DFT results

With harmonic transition-state theory on RPBE//rev-vdW-DF2, we obtain for the reaction CCHCHCHCO* → CHCHCHC* + CO* on Ir(100) a decadic logarithm of the forward rate coefficient in s⁻¹ at 200 °C of 11.0, a decadic logarithm of the forward rate coefficient in s⁻¹ at 300 °C of 11.3, a decadic logarithm of the forward rate coefficient in s⁻¹ at 400 °C of 11.6 and a log10 of the reverse rate constant in s⁻¹ at 300 °C, per site at unit coverages of 0.3.
With harmonic transition-state theory on rev-vdW-DF2, we obtain for CH3C(O)2CHC(CH3)O* dissociation to acac* and O* on Rh(100) (acac: acetylacetonate) (remark: this method missed its lab check on barriers) a decadic logarithm of the forward rate coefficient in s⁻¹ at 200 °C of 10.6, a decadic logarithm of the forward rate coefficient in s⁻¹ at 300 °C of 11.0, a decadic logarithm of the forward rate coefficient in s⁻¹ at 400 °C of 11.3 and a log10 of the reverse rate constant in s⁻¹ at 300 °C, per site at unit coverages of 4.6.
With harmonic transition-state theory on r2SCAN+rVV10//rev-vdW-DF2, we obtain for the reaction SiHCl3* → SiCl3* + H* on Si-terminated IrSi(011) (axes b < a < c) precovered with 5.1 F per nm² (1.57 nm² cell) (remark: the same calculation in rev-vdW-DF2 missed its lab check on clean surfaces' barriers; may be too fast, as any rise to the separated fragments isn't counted) a decadic logarithm of the forward rate coefficient in s⁻¹ at 200 °C of 8.5, a decadic logarithm of the forward rate coefficient in s⁻¹ at 300 °C of 9.1 and a decadic logarithm of the forward rate coefficient in s⁻¹ at 400 °C of 9.6.
Calculations on the reaction SiH2Cl2* → SiH2Cl* + Cl* on Si-terminated CoSi2(111) precovered with 0.7 iPr-dad per nm² (1.49 nm² cell, iPr-dad: 1,4-diisopropyl-1,4-diazabutadiene) with harmonic transition-state theory on optB88-vdW//rev-vdW-DF2 (remark: the same calculation in rev-vdW-DF2 missed its lab check on clean surfaces' barriers) yield a decadic logarithm of the forward rate coefficient in s⁻¹ at 200 °C of 4.9, a decadic logarithm of the forward rate coefficient in s⁻¹ at 300 °C of 6.1, a decadic logarithm of the forward rate coefficient in s⁻¹ at 400 °C of 7.0, a log10 of the reverse rate constant in s⁻¹ at 300 °C, per site at unit coverages of -0.3 and a log10 of the reactive sticking coefficient at 300 °C, neglecting site blocking by the layer of -4.9.